DFT results

- bare Ir(111) surface, C atom (in CO; bonded to O, and to 3 Ir of the surface) of the adsorbed product of the step CoCp(CO)2 → Co(C5H5)(CO)* + CO*, surface coverage 0.98 nm⁻²: r²SCAN+rVV10 (remark: the product may have lower forms) carbon–oxygen bond length 1.19 Å, d_min(C_ads–Ir_surf) 2.09 Å, longest adsorbate–surface C–Ir bond 2.12 Å, vertical position with respect to the top non-H surface atom prior to adsorption 1.5 Å